DFT results

Q: What does r2SCAN shifted to the HSE06 gap + SOC give for TlAuCl2 (R-3m)?
A: The refractive index at 589 nm (across c) is 2.04 and the refractive index at 589 nm (along c) is 2.34.

Task: estimate the r2SCAN shifted to the HSE06 gap result for CaBi2O4 (C2/c).
Answer: refractive index at 589 nm (at 4° from c) 2.18, refractive index at 589 nm (along b) 2.19 and refractive index at 589 nm (nearly perpendicular to the bc plane) 2.26

Q: What does r2SCAN shifted to the HSE06 gap give for La5O4F7 (C2)?
A: The refractive index at 589 nm (along c) is 1.77, the refractive index at 589 nm (along b) is 1.79 and the refractive index at 589 nm (along a) is 1.80.

Task: estimate the r2SCAN+rVV10 shifted to the HSE06 gap result for Cs3SbS4 (Pnma).
Answer: refractive index at 589 nm (along a) 2.05, refractive index at 589 nm (along b) 2.05 and refractive index at 589 nm (along c) 2.03

Q: What does r2SCAN shifted to the HSE06 gap give for Ca2AgO2(AsO4) (Cmc21)?
A: The refractive index at 589 nm (along a) is 2.17, the refractive index at 589 nm (along b) is 1.71 and the refractive index at 589 nm (along c) is 2.15.

Q: What does r2SCAN shifted to the HSE06 gap give for PbGd2F8 (C2/m)?
A: The refractive index at 589 nm (nearly perpendicular to the ab plane) is 1.68, the refractive index at 589 nm (at 10° from a) is 1.70 and the refractive index at 589 nm (along b) is 1.71.

Task: estimate the r2SCAN+rVV10 shifted to the HSE06 gap result for PrSmCl3 (C2/m).
Answer: refractive index at 589 nm (along b) 1.61, refractive index at 589 nm (at 16° from a) 1.94 and refractive index at 589 nm (at 43° from c) 2.92

Q: What does r2SCAN shifted to the HSE06 gap give for Na2PbMgO4 (P2/m)?
A: The refractive index at 589 nm (at 31° from c) is 1.91, the refractive index at 589 nm (along b) is 1.99 and the refractive index at 589 nm (at 13° from a) is 2.09.